DFT results

tetragonal rutile tin dioxide, N(O), charge +1, spin 1, about Cs symmetry, nucleus: Sn with 6 O at 2.06 to 2.08 Å, 3.6 Å from the atom with the most spin | PBEsol on HSE06 geometries (remark: this charge is never the stable one; the isotropic part lacks core polarization) | isotropic ¹¹⁹Sn hyperfine coupling constant A_iso 34.0 MHz | anisotropic ¹¹⁹Sn hyperfine coupling constant b (A∥ = a + 2b) -0.73 MHz